Formula; System; Theory; Remark; Result
single Co adatom on 1.5%-biaxially-tensile-strained monolayer WSe2; -; DFT (PBEsol); "the same calculation in r2SCAN+rVV10 missed its lab check on metal adatoms; the adatom is metastable, as it's lower once it enters or rearranges the surface"; adatom adsorption energy, E_ads = E(slab+atom) − E(slab) − E(atom) -2.770 eV
bare Ge(100) p(2×2) surface with tilted dimers; Cl atom (bonded to Ti, and to Ge of the surface) of intact adsorbed TiCl4, θ = 0.78 nm⁻²; r²SCAN+rVV10; -; "chlorine–titanium bond length 2.42 Å; distance from adsorbate Cl to the bonded surface Ge atom 2.44 Å; height z (z = 0 at the top heavy atom of the adsorbate-free surface) 1.6 Å"
the reaction CH3CCHCCH2* → CH2CCHC* + CH3* on Co/Si-terminated CoSi2(110); -; optB88-vdW//rev-vdW-DF2; the same calculation in rev-vdW-DF2 missed its lab check; reaction barrier measured from the adsorbed reactant 1.71 eV
free-standing β-Ga2O3 (010) slab (C2/m phase) with 10 cation layers; indexed with a = 12.2 Å, b = 3.0 Å, c = 5.8 Å, O adatoms in a peroxo configuration, 3 per 69 Å² cell on each face; r²SCAN+rVV10; "not checked against measurements; rough"; singlet-to-triplet excitation energy 3.3 eV